According to r2SCAN, the (11-20) PtPd2Au surface [R-3m] (11.1 Å thick film) has a mean density of states in a window of roughly ±0.2 eV centred on EF of 1.376 states/eV per atom.
At the r2SCAN level, the Hf_{Sc} defect in ScCu5Sn2 [P4/mmm] (1/4 substitution) shows a mean density of states in a window of roughly ±0.4 eV centred on EF of 0.300 states/eV per atom.
According to r²SCAN+SOC, the Cd_{Mg} defect in MgAu5Ag2 [C2/m] (1/4 substitution) has a mean density of states in a window of roughly ±0.4 eV centred on EF of 0.278 states/eV per atom.
At the r2SCAN level, the La_{Y}^{×} defect (site 1 of 2) in La12Y3In [P4/mmm] (32-atom supercell, referenced to the pure elements) shows a formation energy E_f of -0.05 eV.
At the r2SCAN level, Nb4Rh5As5 [I-4] shows a unit-cell edge length a of 9.310 Å and a c lattice constant of 5.960 Å.
According to r2SCAN, Hf2Ti2Cr3N7 [R3m] (remark: doubtful) has a mean density of states in a window of roughly ±0.4 eV centred on EF of 0.273 states/eV per atom, a spin polarization near EF of -27.56 % and a maximum spin magnetic moment on a single atom of 2.368 μB.
According to PBEsol+DMFT, the (1 0 0) Fe2Pt2Ni3 surface [C2/m] (8.1 Å thick film) has a calculated bandgap energy of 0.00 eV.
According to PBEsol, the (110) surface of Rb3CoH6 [Fm-3m] (6.0 Å film) has a calculated Eg^dir of 0.838 eV.
According to r²SCAN-L, the Ca_{Mg} defect in MgMo3S4 [P-1] (1/4 substitution) (remark: doubtful: it includes the strain energy of another functional's geometry) has an energy of substitution of -1.31 eV.
According to HSE06, Cs2Pb2STe2 [C2/m] has a shortest interatomic distance d_min of 2.720 Å.
At the PBEsol level, the (11-20) HfZrBiSb surface [P-3m1] (10.3 Å thick film) shows a work function φ of 4.01 eV.
At the PBEsol level, the H_{i}^{×} defect in ZrTa2C3 [C2/c] (36-atom supercell) shows a mean density of states in a window of roughly ±0.4 eV centred on EF of 0.277 states/eV per atom.
According to PBEsol, MgHfNiZn [F-43m] has an atomic volume of 15.5 Å3/atom.
According to PBEsol, Ru4Co4Si3Ge [Pm] has a formation energy from the elements of -0.36 eV/atom.
At the N12 level, the (1 1 0) AgCu2Zn3 surface [P4/mmm] (8.0 Å thick film) shows a work function φ of 4.16 eV.
At the r2SCAN level, the Si_{N}^{×} defect (next to 2 Si) in SnGeSi4N8 [I-4] (28-atom supercell) shows a total spin magnetic moment of the cell of 1 μB and a maximum spin magnetic moment on a single atom of 0.194 μB.
According to r²SCAN+D3(BJ), a neutral H interstitial in CuAlF6 [R-3] (32-atom cell, from the pure elements) (remark: doubtful: it includes the strain energy of another functional's geometry) has a formation energy E_f of -1.63 eV.
At the MACE-MPA-0 (machine-learned potential) level, Fe5Co [P2/m] shows a bulk modulus B0 of 218 GPa.
According to r2SCAN, Ge substituting for Si in Au4Si [C2221] (1 in 6) has a unit-cell edge length a of 6.027 Å, a cell parameter along the b axis of 7.812 Å, a c lattice constant of 7.860 Å, an average bond length at the dopant site (8 nearest neighbors) of 2.615 Å and a per-atom volume change ΔV/V0 of 0.932 %.
At the r2SCAN level, the Nb_{Hf} defect in Hf2TiGeO8 [P2/m] (1/4 substitution) (remark: doubtful: the moment doesn't fit the electron count, so bands are partly filled on this k-mesh) shows a total spin magnetic moment of the cell of 0.635 μB and a maximum spin magnetic moment on a single atom of 0.307 μB.
According to r2SCAN, the V_{Sb}^{×} defect (next to 3 Ga and 1 In) in In2GaPSb2 [P3m1] (24-atom supercell, referenced to the pure elements) has a formation energy E_f of 2.97 eV.
According to vdW-DF, a (110) slab of MoIr (roughly 10 Å in thickness, corresponding to a {100} face of the cubic parent) has a work function φ of 4.32 eV.
At the PBEsol level, the (0 1 0) AgCdAlTe3 surface [Cm] (4.4 Å thick film) shows an EA of 3.31 eV.
At the PBEsol level, a neutral Nb-on-Pd antisite in Zr2NbPd [P4/mmm] (32-atom cell) shows a mean density of states in a window of roughly ±0.4 eV centred on EF of 0.989 states/eV per atom.